Simulation summary

Crystal, System, Functional, Remark, Interaction energy ΔE_int at 0.6 Å [eV], Interaction energy ΔE_int at 0.7 Å [eV], Interaction energy ΔE_int at 0.8 Å [eV], Interaction energy ΔE_int at 0.9 Å [eV], Interaction energy ΔE_int at 1 Å [eV], Interaction energy ΔE_int at 1.1 Å [eV]
neutral Cl atom interacting with a neutral Tc atom in vacuum, "ΔE = E_pair − ΣE_atom, lowest electronic state identified", scalar-relativistic Hartree-Fock, not checked against measurements, 774.5, 475.0, 297.3, 184.6, 115.6, 74.71